Computed values

r2SCAN ΔSCF run on amorphous phase of InGaZnO₄ (270 K/ps quench), nearest metal to an H on metal at an O vacancy holding two H (charge 0) (remark: not checked against measurements; a learned potential made the glass; some sites include a lasting rearrangement of the glass) finished: mean shift in Ga 2p core-electron binding energy (ΔCEBE) across 8 sites where the atom is gallium, measured from that element's average in the defect-free film = 0.10 eV, Ga 2p CLS (min. of 8 Ga sites, site BE minus average Ga BE in the defect-free film) = -0.10 eV, highest gallium 2p binding-energy shift among the 8 sites occupied by gallium, with that element's mean in the defect-free film taken as zero = 0.33 eV, 1σ of the Ga 2p CLS (N = 8 sites with Ga as that atom) = 0.14 eV, mean shift in Zn 2p core-electron binding energy (ΔCEBE) across 5 sites where the atom is zinc, measured from that element's average in the defect-free film = 0.15 eV, Zn 2p CLS (min. of 5 Zn sites, site BE minus average Zn BE in the defect-free film) = 0.09 eV
HSE06 ΔSCF on r2SCAN geometries run on beta-Ga₂O₃ in No. 12, complex of nitrogen on the oxygen site and nitrogen on the oxygen site, charge 0, on the O site with 3 Ga at 1.84 to 1.94 Å, atom: Ga with 3 O at 1.84 to 1.87 Å and 1 N at 1.94 Å, 1.9 Å from the defect (remark: such values missed their lab check, which had only other elements) finished: Ga 2p binding energy shift with respect to the corresponding site in the pristine bulk = -0.08 eV, Ga 2p binding energy minus its site-averaged value in the defect-free lattice = -0.03 eV
r2SCAN ΔSCF run on wurtzite GaN, complex of boron on the gallium site and the nitrogen vacancy, charge +3, atom: Ga with 3 N at 1.86 to 1.87 Å, 2.3 Å from the defect (remark: such values missed their lab check, which had only other elements) finished: Ga 2p core-level shift relative to the perfect crystal = 1.91 eV, initial-state term of ΔEB(Ga 2p) (defective minus perfect crystal) = 2.02 eV, core-hole screening component of the gallium 2p XPS chemical shift vs. the defect-free crystal = -0.11 eV
r2SCAN ΔSCF run on amorphous indium gallium zinc oxide with an atomic ratio of In:Ga:Zn = 1:3:2, Ga atom (neighbours O at 1.83, 1.89 and 1.93 Å; H at 1.55 Å; nearest metal Ga at 3.11 Å; 1.55 Å from the defect) at an O vacancy holding one H (charge -1; as H on metal; the missing O was bonded to 3 Ga; nearest metals Ga at 1.4 Å, In at 2.1 Å, Zn at 2.4 Å, Ga at 3.3 Å and Ga at 3.4 Å) (remark: not checked against measurements; a learned potential made the glass; metals trap two of the electrons, and in HSE06 such forms are almost never as stable as charge +1; without the cell's charged background, about 0.2 eV higher per unit of positive charge) finished: core-electron binding energy shift ΔCEBE of Ga 2p from the Ga mean in the defect-free film = -0.25 eV
HSE06 ΔSCF on r2SCAN geometries run on amorphous indium gallium zinc oxide with an atomic ratio of In:Ga:Zn = 10:1:1, Ga atom (neighbours O at 1.86, 1.87, 1.90, 2.00 and 2.12 Å; nearest metal In at 3.05 Å), defect-free, quenched sample 1 (remark: not checked against measurements; a learned potential made the glass) finished: core-electron binding energy shift ΔCEBE of Ga 2p from the Ga mean in the defect-free film = -0.03 eV
r2SCAN ΔSCF run on amorphous In-Ga-O with In:Ga = 3:1, Ga atom (with a share of the trapped electrons; neighbours O at 1.83, 1.88 and 2.03 Å; nearest metal In at 2.70 Å; 2.69 Å from the defect) at an O vacancy holding one H (charge -1; as H on metal; the missing O was bonded to 1 In and 2 Ga; nearest metals Ga at 1.8 Å, In at 2.0 Å, Ga at 2.7 Å, Ga at 3.0 Å and Ga at 3.5 Å) (remark: not checked against measurements; a learned potential made the glass; it may ionize in a larger cell; metals trap two of the electrons, and in HSE06 such forms are almost never as stable as charge +1; without the cell's charged background, about 0.2 eV higher per unit of positive charge) finished: core-electron binding energy shift ΔCEBE of Ga 2p from the Ga mean in the defect-free film = -0.61 eV
LAK ΔSCF on r2SCAN geometries run on amorphous Ga-Zn-O with Ga:Zn = 5:1, nearest metal to an H on metal at interstitial H (charge -1) (remark: not checked against measurements; a learned potential made the glass; without the cell's charged background, about 0.2 eV higher per unit of positive charge; some sites include a lasting rearrangement of the glass; most sites probably have a lower form) finished: mean shift in Ga 2p core-electron binding energy (ΔCEBE) across 7 sites where the atom is gallium, measured from that element's average in the defect-free film = -0.22 eV, Ga 2p CLS (min. of 7 Ga sites, site BE minus average Ga BE in the defect-free film) = -0.66 eV, highest gallium 2p binding-energy shift among the 7 sites occupied by gallium, with that element's mean in the defect-free film taken as zero = 0.19 eV, site-averaged gallium 2p core-electron binding energy shift (ΔCEBE) for the 3 sites bonded to 3 oxygen and 1 hydrogen atoms, relative to the gallium mean in the defect-free film = -0.02 eV, site-averaged gallium 2p core-electron binding energy shift (ΔCEBE) for the 3 sites bonded to 4 oxygen and 1 hydrogen atoms, relative to the gallium mean in the defect-free film = -0.38 eV
LAK ΔSCF on r2SCAN geometries run on amorphous indium gallium zinc oxide with an atomic ratio of In:Ga:Zn = 2:1:2, Ga atom (with a share of the trapped electrons; neighbours O at 1.88, 1.90 and 1.92 Å; nearest metal In at 2.59 Å; 2.57 Å from the defect) at an O vacancy holding one H (charge -1; as H on metal; the missing O was bonded to 2 Ga and 1 Zn; nearest metals Zn at 1.7 Å, Ga at 1.8 Å, Ga at 2.6 Å, Zn at 2.9 Å and In at 3.2 Å) (remark: not checked against measurements; a learned potential made the glass; it may ionize in a larger cell; metals trap two of the electrons, and in HSE06 such forms are almost never as stable as charge +1; includes a lasting rearrangement of the glass; without the cell's charged background, about 0.2 eV higher per unit of positive charge) finished: core-electron binding energy shift ΔCEBE of Ga 2p from the Ga mean in the defect-free film = -0.49 eV
HSE06 ΔSCF on r2SCAN geometries run on amorphous In-Ga-Zn oxide (In:Ga:Zn = 1:1:2), nearest metal to an H on metal at an O vacancy holding one H (charge +1) (remark: not checked against measurements; a learned potential made the glass; without the cell's charged background, about 0.2 eV higher per unit of positive charge; some sites include a lasting rearrangement of the glass) finished: mean shift in Ga 2p core-electron binding energy (ΔCEBE) across 5 sites where the atom is gallium, measured from that element's average in the defect-free film = 0.32 eV, Ga 2p CLS (min. of 5 Ga sites, site BE minus average Ga BE in the defect-free film) = 0.02 eV, highest gallium 2p binding-energy shift among the 5 sites occupied by gallium, with that element's mean in the defect-free film taken as zero = 0.66 eV, mean shift in Zn 2p core-electron binding energy (ΔCEBE) across 9 sites where the atom is zinc, measured from that element's average in the defect-free film = 0.30 eV, Zn 2p CLS (min. of 9 Zn sites, site BE minus average Zn BE in the defect-free film) = -0.30 eV, highest zinc 2p binding-energy shift among the 9 sites occupied by zinc, with that element's mean in the defect-free film taken as zero = 0.58 eV
r2SCAN ΔSCF on HSE06 geometries run on SiO2 on the polar faces of GaN, Ga atom (bonded to 3 O at 1.81 to 1.90 Å and 1 N at 2.03 Å; 5.4 Å from the defect's centre; 1.2 Å into the amorphous SiO2 from the interface at the N face (000-1) of GaN) at interstitial H (charge +1; 2.4 Å into the amorphous SiO2 from the interface at the N face (000-1) of GaN) in a stack (remark: atoms' shifts narrowly missed their lab check; one small model of the interface) finished: XPS binding-energy shift of Ga 2p from the same atom's defect-free value = 0.41 eV
r2SCAN ΔSCF run on amorphous indium gallium zinc oxide with an atomic ratio of In:Ga:Zn = 3:2:1, Ga atom (neighbours O at 1.84, 1.84 and 1.88 Å; H at 1.59 Å; nearest metal Ga at 3.00 Å; 1.59 Å from the defect) at an O vacancy holding two H (charge 0; as two H on metals; the missing O was bonded to 2 In, 1 Ga and 1 Zn; nearest metals Zn at 1.9 Å, Ga at 2.1 Å, In at 2.5 Å, In at 3.1 Å and In at 3.6 Å) (remark: not checked against measurements; a learned potential made the glass) finished: core-electron binding energy shift ΔCEBE of Ga 2p from the Ga mean in the defect-free film = -0.15 eV
LAK ΔSCF on r2SCAN geometries run on amorphous indium gallium zinc oxide with an atomic ratio of In:Ga:Zn = 3:1:2, Ga atom (neighbours O at 1.89, 1.90, 1.91 and 1.96 Å; H at 1.68 Å; nearest metal Zn at 3.04 Å; 1.68 Å from the defect) at interstitial H (charge -1; as H on metal; nearest metals Ga at 1.7 Å, In at 1.9 Å, Zn at 2.2 Å, Ga at 3.0 Å and In at 3.4 Å) (remark: not checked against measurements; a learned potential made the glass; the structure isn't a minimum in HSE06; usually not the lowest form at this charge; without the cell's charged background, about 0.2 eV higher per unit of positive charge) finished: core-electron binding energy shift ΔCEBE of Ga 2p from the Ga mean in the defect-free film = 0.01 eV